Computed values

PET-OMat-S (machine-learned potential) predicts that Sn2Pb5Si in R3m, rhombohedral has a bulk modulus of 31 GPa. DFT-r2SCAN gives Ca2PtPd in Fm-3m, cubic a bulk modulus of 71 GPa. DFT-PBEsol predicts that Hg3ZnSeTe3 in Cm, monoclinic has a bulk modulus of 45 GPa. DFT-HSE06 gives NiAgBi4 in P4/mmm a bulk modulus of 66 GPa. MACE-MPA-0 (machine-learned potential) predicts that Rh5Pb in R32, rhombohedral has a bulk modulus of 197 GPa. DFT-PBEsol gives NaLaSSe in R3m a bulk modulus of 39 GPa. PET-OMat-S (machine-learned potential) predicts that MgLi2SnSe3Te in Cm, monoclinic has a bulk modulus of 30 GPa. DFT-PBEsol gives SrSb3 in C2/m, monoclinic a bulk modulus of 34 GPa. DFT-PBEsol predicts that Ti2HfZn3 in P4/mmm, tetragonal has a bulk modulus of 127 GPa. PET-OMAD-S (machine-learned potential) predicts that α-boron in R-3m, rhombohedral (10 GPa) has a bulk modulus of 224 GPa. When B (phase not stated) at ambient pressure is measured, the bulk modulus is 178 GPa. r2SCAN+D3(BJ) predicts that PN2F5 in P1, triclinic (remark: doubtful) has a bulk modulus of 6 GPa. PET-OMAD-S (machine-learned potential) gives TaW3Mo3Al in R3, rhombohedral a bulk modulus of 246 GPa. rigid-ion Morse (force field) predicts that Mg2Zn3O5 in I-4m2 has a bulk modulus of 138 GPa. DFT-PBEsol predicts that YLaIrZn in F-43m, cubic has a bulk modulus of 92 GPa. DFT-PBEsol predicts that Sc3MnIn2 in P4/mmm, tetragonal has a bulk modulus of 85 GPa. DFT-r2SCAN predicts that Y6Al2N in Fm-3m, cubic has a bulk modulus of 65 GPa. PET-OMat-S+D3(BJ) (machine-learned potential) gives MgZn2SSe2 in Cmc21, orthorhombic a bulk modulus of 61 GPa. DFT-PBEsol gives Cu2InGaO4 in C2/m a bulk modulus of 148 GPa. PET-MAD-S 1.6 (machine-learned potential) predicts that HfTa2W3 in Amm2, orthorhombic has a bulk modulus of 175 GPa. PBEsol+D3 predicts that Ca4AsSbO in I4mm has a bulk modulus of 56 GPa. PET-OMat-S (machine-learned potential) predicts that Zr3Ga in P63/mmc, hexagonal has a bulk modulus of 98 GPa. PET-OMAD-S (machine-learned potential) gives CaIrGaZn in R3m, rhombohedral a bulk modulus of 64 GPa. PET-OMat-S (machine-learned potential) predicts that ZrIr2Zn in P4/mmm, tetragonal has a bulk modulus of 199 GPa. DFT-HSE06 predicts that ZrTaRu2 in Fm-3m has a bulk modulus of 237 GPa.